The recoil ejection of Br from the surface of hydroxylated α-Al2O3(0001), with 15.3 bridging OH per nm², then modified (OH replaced by Br: 0.7 per nm²) (kick along the outward normal to the Br atom, which has 1 Br-Al bond to the surface and is outermost, 1.37 nm² cell at 0 K, one trajectory after a recoil of 5.596 eV) was studied in r2SCAN molecular dynamics, where its vertical rise Δz of Br at 14.8 fs equals 0.54 Å, its vertical rise Δz of Br at 28.3 fs equals 1.02 Å, its vertical rise Δz of Br at 43.3 fs equals 1.53 Å, its vertical rise Δz of Br at 58.3 fs equals 2.02 Å and its vertical rise Δz of Br at 74.8 fs equals 2.53 Å.